Relaxed structures from a DFT study of Zn2SnO4 (P4122) with Ge on 12.5% of the Sn sites (1.5×10²¹ cm⁻³); periodic array of neutral dopants, at the undoped r2SCAN lattice

They can include metastable forms, forms that only their symmetry keeps from distorting, and reference structures, such as a clean host or a free molecule. Many lattices were held, and may come from another functional.

A doped cell (1 Ge, 32 O, 7 Sn and 16 Zn atoms), relaxed in r2SCAN on the undoped crystal's lattice:
56
Lattice="6.133 6.133 0 -6.133 6.133 0 0 6.133 8.6148" pbc="T T T"
Zn 0.037 1.378 0.022
O -1.692 6.299 0.018
Ge -3.069 7.585 0.001
Sn 3.064 7.574 0
O -1.673 9 0.048
O -1.579 2.95 0.089
O 4.578 6.2 0.051
Zn 1.559 4.559 1.068
Zn 1.576 10.755 1.06
O -2.969 7.708 1.938
Zn -1.436 6.141 2.112
O -0.085 7.692 2.082
O 3.198 7.712 2.073
O 6.063 7.697 2.102
Sn -1.463 9.19 2.108
Sn -1.437 3.068 2.163
O -2.932 4.556 2.245
O -0.077 4.586 2.187
O -2.931 10.698 2.229
O -0.069 10.687 2.172
Zn -1.38 12.264 2.16
Zn -4.564 7.681 3.193
Zn 1.532 7.692 3.22
O -1.579 6.087 4.241
O -1.584 9.325 4.194
O 4.554 9.337 4.24
Zn -0.003 4.788 4.308
Sn -3.069 10.831 4.299
Sn 3.063 10.831 4.316
Zn -0.003 10.853 4.309
O -1.561 12.198 4.27
O 1.555 12.198 4.346
O 1.573 6.086 4.375
O -4.559 9.337 4.375
O 1.58 9.323 4.423
Zn -1.536 7.694 5.396
Zn -1.575 13.813 5.422
O -6.06 10.719 6.428
O -3.206 10.69 6.371
O 0.063 10.687 6.444
O 2.927 10.697 6.386
Zn 1.433 6.141 6.504
O 0.08 7.692 6.535
Sn 1.458 9.19 6.508
Zn 1.374 12.264 6.457
O 0.065 13.831 6.512
O 2.931 13.845 6.542
Sn 1.432 15.333 6.452
O -3.17 13.84 6.68
Zn 4.57 10.694 7.548
Zn -1.581 10.757 7.557
O 1.572 15.214 8.527
O 1.669 9 8.569
O 1.55 12.332 8.564
O -4.443 12.431 8.598
Zn -0.041 13.648 8.593
